ZnTeO₄ [Cmmm] by r2SCAN => heat of formation -1.23 eV atom⁻¹
CuY₃O₆ [Ia3̄] by r2SCAN => density ρ 5.17 g/cc, signed distance to the hull of all other phases (positive above) 181 meV atom⁻¹, cohesive energy 6.24 eV atom⁻¹
Al₁₆Ag₁₆Te₇Se₂₄S(100) [C2] by r2SCAN (remark: perhaps lowered by a distortion) => specific surface energy 0.55 J/m^2
Ga₂Nd₂Sb(011̄8) [R3̄m] by r2SCAN => specific surface energy 1.06 J/m^2
Sc₂GeTe₄ [C2/m] by HSE06 => computed smallest direct gap 1.19 eV, computed band gap including spin-orbit coupling 0.57 eV
Al₇Cu₅Gd [Imm2] by r2SCAN => average volume per atom 14.7 Å³/atom
YGe₃(131) [Cmcm] by RPBE => RPBE molecular adsorption energy of N₂ -0.23 eV
YInP₂O₈ [I4̄m2] by r2SCAN+rVV10 => heat of formation -2.81 eV atom⁻¹
ScB₃O₆ [C2] by HSE06 => computed band-gap energy 6.24 eV
RuLaGeH [P4/nmm] by r2SCAN => heat of formation -0.76 eV atom⁻¹
Pt₂TiMg [P4/mmm] by r2SCAN => formation energy of the most stable exchange antisite pair 0.64 eV
LaPt4B [P6/mmm], (11-22) surface by r2SCAN => specific surface energy 1.57 J/m^2